Computed values

Formula & Method & Result \\
\hline
hexagonal scandium oxysulfide (0001) grown on trigonal Mg3Nb6O11 (0001) & r2SCAN+rVV10 & work of interfacial separation 0.994 J/m^2; shortest distance across the interface 1.88 angstrom; interface dipole (ID) -0.341 eV \\
indium oxybromide/In2Se3-down heterobilayer & HSE06 with r2SCAN's spin-orbit shift & computed band gap Eg of In2Se3-down 1.50 eV; computed band gap Eg of InOBr 3.65 eV \\